r²SCAN predicts that Al substituting for Zn (site 3 of 4) in MgZn2O3 in Amm2 (1 in 8) (remark: doubtful: it includes the strain energy of another functional's geometry) has a substitution energy of -2.06 eV.